First-principles data

Within r2SCAN, Ba3CO3Cl4 (Pnma) is found to have a conduction-band density-of-states effective mass of 1.9 m_e, a conduction band effective density of states Nc at 300 K of 6.4e+19 per cm³, a ΔE to next CB of 0.19 eV, an effective mass of a hole (m*h) of 4.9 m_e, a valence band DOS mass of 11 m_e and a hole effective density of states (Nv) at 300 K of 8.6e+20 per cm³.
Rb2NaLaBr6 (P21/c) was studied in r2SCAN+rVV10, where its hole mass mh at 4 degrees from [10−1] equals 14 m_e, its hole effective mass at 24° from the normal to the bc plane equals 17 m_e and its hole effective mass along [010] equals 18 m_e.
YSrBaSbO6 (P222) was studied in r2SCAN, where its slope of Eg versus pressure equals 70.3 meV/GPa, its theoretical slope of Eg versus the natural logarithm of volume equals -10.1 eV, its theoretical aV (lowest direct gap) equals -10.1 eV and its B equals 144 GPa.
Ga2CuPdTi2 (P-6m2) was studied in r2SCAN, where its Ti atomic magnetic moment μ(Ti) equals 0.65 μ_B, its Pd atomic magnetic moment μ(Pd) equals 0.05 μ_B and its Cu atomic magnetic moment μ(Cu) equals 0.06 μ_B.
PtFeO4 (Cmmm) was studied in HSE06, where its theoretical Eg equals 0.0 eV.
Within r2SCAN+rVV10, C13H15N3O2 (P21/m) is found to have a N 2p PDOS per atom integrated over occupied states of 3.3 and a N 2p-band center vs. VBM (occupied states) of -4.62 eV.
Within r2SCAN, Ga2AuCuHf2 (P3m1) is found to have an interband ε2 averaged over 800–2500 nm of 21.
Within r2SCAN, MnCrVSi (F-43m) is found to have a reflectance (λ = 450 nm) of 57 %, a reflectance (λ = 550 nm) of 53 %, a reflectance (λ = 633 nm) of 52 % and a reflectance (λ = 650 nm) of 51 %.
Within r2SCAN, AuAgMg4 (C2/m) is found to have an absorption cross section per unit volume of a small sphere in water from 400 to 700 nm of 10 μm²/μm³ and an absorption cross section per unit volume of a small sphere in water from 700 to 1350 nm of 3.3 μm²/μm³.
CuLa4LiO8 (Cmmm) was studied in r2SCAN+SOC, where its spin splitting ΔEVB equals 0.00 meV, its α (VB spin splitting) equals 0.00 eV Å, its conduction-band spin splitting equals 0.00 meV and its spin-splitting strength α in the conduction band equals 0.00 eV Å.
GaCuRhMg (Pmmm) was studied in r2SCAN, where its Rh 4d PDOS per atom integrated over occupied states equals 8.7, its occupied Rh 4d band center relative to the Fermi level equals -2.74 eV, its Cu 3d PDOS per atom integrated over occupied states equals 9.8, its occupied Cu 3d band center relative to the Fermi level equals -3.53 eV, its Ga 4s PDOS per atom integrated over occupied states equals 1.2 and its occupied Ga 4s band center relative to the Fermi level equals -7.50 eV.
Within r2SCAN, rhombohedral lanthanum oxyfluoride (R-3m) is found to have a conduction-band density-of-states effective mass of 6.1 m_e, a conduction band effective density of states Nc at 300 K of 3.7e+20 per cm³, a ΔE to next CB of 0.66 eV, an effective mass of a hole (m*h) of 2.3 m_e, a valence band DOS mass of 7.1 m_e and a hole effective density of states (Nv) at 300 K of 4.8e+20 per cm³.